Calculated properties

At the GGA-PBEsol level, the band of the Si-O stretch of OH bonded to Si (mixed with the motion of the slab's own bonds; bend of OH bonded to Si; the higher in wavenumber of 2 such; 4 modes per cell) at the reacting site after the step Zn-O-H* + HfCl4 → Zn-O-HfCl3* + HCl (earlier: ZnMe2 binds at O-H and loses Me as CH4, then H2O replaces the grafted group's Me with OH, releasing CH4) on α-cristobalite SiO2(101) with 4.9 single silanols per nm² (1.6 nm² cell) (remark: not checked against measurements; the product may have lower forms) shows a per-cell infrared absorption intensity for light polarized normal to the surface of 190 km/mol.
At the rev-vdW-DF2 level, the band of the N-C stretch of CH2 bonded to C and N (mixed with the C-C stretch of CH3 bonded to C; the lower in wavenumber of 2 such; 2 modes per cell) at the reacting site after the step Hf(NEtMe)4 → Hf(NEtMe)3* + NEtMe* on adsorbate-free Si(100) with tilted dimers in a p(2×2) arrangement (1.2 nm² supercell) (remark: not checked against measurements; the product may have lower forms) shows a per-cell infrared absorption intensity for light polarized normal to the surface of 5.0 km/mol.
At the r²SCAN+rVV10 level, the band of the wag of CH2 bonded to C and Ru (the higher in wavenumber of 2 such; one mode per cell) at the reacting site after the step Ru(dmbd)(CO)3 → Ru(dmbd)(CO)2* + CO (dmbd = 2,3-dimethylbutadiene) on β-Si3N4(0001) with 6.0 NH2 and 6.0 NH per nm² (1.5 nm² cell) (remark: not checked against measurements; the product may have lower forms) shows a per-cell infrared absorption intensity for light polarized normal to the surface of 0.0 km/mol.